Computed values

compound & case & method & remark & result \\
\hline
a Ga dangling bond (backed by two As and one O) with added F near the interface of Al2O3 on Ga-terminated GaAs(001) & 0.5 Å into the GaAs from interface 2, the lower cation-terminated (001) face of GaAs against Al2O3 & HSE06 & one site in one model; the site was built around H, so may be tight; a lower structure may be missing; not checked against measurements & reaction energy ΔE of passivation by atom exchange with F$_2$ molecules, for a Fermi level in the middle of the GaAs band gap (ΔE < 0 if exothermic) -4.42 eV; passivation reaction energy (negative if exothermic) from HF, releasing 1/2 H$_2$, Fermi level at mid-gap of GaAs -1.52 eV \\
O vacancy with added 2 F near the interface of SiO2 on the polar faces of 4H-SiC & a-SiO$_2$, 3.1 Å from interface 1 with the Si-terminated (0001) face of 4H-SiC & HSE06 & one site in one model; its depth differs with its charge; not checked against measurements & reaction energy of defect passivation against molecular F$_2$, with the Fermi level half the band gap above the 4H-SiC valence band edge (positive if endothermic, negative if exothermic) -9.62 eV; passivation reaction energy (negative if exothermic) from 2 HF, releasing H2 (Fermi level at mid-gap of 4H-SiC) -3.81 eV \\